Simulation summary

Ru2FeV (Fm-3m) by r2SCAN => mean density of states in a window of roughly ±0.2 eV centred on E_F 0.347 states/eV per atom, average electron speed at the Fermi level 4.302 10⁵ m/s, degree of spin polarisation around E_F -25.76 %, largest local spin magnetic moment μ_spin 3.371 Bohr magnetons
gadolinium yttrium arsenide GdYAs2 (R-3m) by PBEsol => mean density of states in a window of roughly ±0.2 eV centred on E_F 0.112 states/eV per atom, degree of spin polarisation around E_F 19.51 %, largest local spin magnetic moment μ_spin 6.956 Bohr magnetons
silver tin carbide Ag2Sn2C3 (R3m) by PBE+D2 => mean density of states in a window of roughly ±0.2 eV centred on E_F 0.247 states/eV per atom
intermetallic TaNbW2 (P2/m) by PBEsol => mean density of states in a window of roughly ±0.2 eV centred on E_F 0.682 states/eV per atom
MoPt2-type VPt2 by vdW-DF-cx => mean density of states in a window of roughly ±0.2 eV centred on E_F 0.689 states/eV per atom, average electron speed at the Fermi level 4.632 10⁵ m/s
tungsten molybdenum nitride WMoN2 (P-3m1), biaxially strained by +1% in the (0001) plane, cell otherwise fixed by PBEsol => mean density of states in a window of roughly ±0.2 eV centred on E_F 0.438 states/eV per atom, average electron speed at the Fermi level 7.324 10⁵ m/s, strain energy 5.114 meV/atom, direction-averaged in-plane stress σ_ip (positive for tension) 8.252 GPa
WGeSi (Cmmm), +2.4% biaxial strain in the (001) plane by PBE => mean density of states in a window of roughly ±0.2 eV centred on E_F 0.240 states/eV per atom, strain energy 23.36 meV/atom, direction-averaged in-plane stress σ_ip (positive for tension) 10.14 GPa
L12-ordered Fe3Au by PBEsol => mean density of states in a window of roughly ±0.2 eV centred on E_F 0.958 states/eV per atom, average electron speed at the Fermi level 3.636 10⁵ m/s, degree of spin polarisation around E_F -69.45 %, largest local spin magnetic moment μ_spin 2.614 Bohr magnetons, polycrystalline shear modulus in the Voigt-Reuss-Hill approximation 72.76 GPa, Young's modulus (Voigt–Reuss–Hill average) 193.1 GPa
intermetallic AgPd (P3m1) by MS2 => mean density of states in a window of roughly ±0.2 eV centred on E_F 0.738 states/eV per atom, average electron speed at the Fermi level 4.359 10⁵ m/s
Pd3NiGe4 (Pm), at 2.5 GPa by PBEsol => mean density of states in a window of roughly ±0.2 eV centred on E_F 0.275 states/eV per atom
Ca2CdGe (Fmmm) by LAK => mean density of states in a window of roughly ±0.2 eV centred on E_F 0.299 states/eV per atom
ThCr2Si2-type YIr2Si2, pressure: 6 GPa by LDA => mean density of states in a window of roughly ±0.2 eV centred on E_F 0.337 states/eV per atom